Calculations on LaMnFeO₅ in Pbam, No. 55 with r2SCAN+U yield a bulk over shear modulus of 2.33, a longitudinal sound speed of 6.96 km/s, a transverse sound speed of 3.64 km/s, a mean sound speed of 4.07 km/s, a Debye temperature of 529 K and a minimum lattice thermal conductivity of 1.5 W/(m K).
With r2SCAN, we obtain for Hf₅Cu₃ in P4/mmm, No. 123 a plasma frequency of 3.29 eV, a rms Fermi velocity of 3.51 ×10⁵ m/s, a resistivity times mean free path of 17.4 ×10⁻¹⁶ Ω m², a lowest plasma frequency of 2.61 eV, a highest plasma frequency of 3.58 eV and a resistivity times mean free path along best axis of 14.2 ×10⁻¹⁶ Ω m².
Calculations on C32H36Br2N4 in P-1 with r2SCAN+rVV10 yield a mean Bader basin volume (C) of 9.2 Å³, a mean Bader basin volume (H) of 6.5 Å³, a mean Bader basin volume (N) of 14.1 Å³ and a mean Bader basin volume (Br) of 33.9 Å³.
Calculations on RbGaHfBr6 in P-31c with r2SCAN+rVV10 yield a mean Bader charge (Rb) of 0.86 e, a mean Bader charge (Ga) of 0.71 e, a mean Bader charge (Hf) of 2.32 e and a mean Bader charge (Br) of -0.65 e.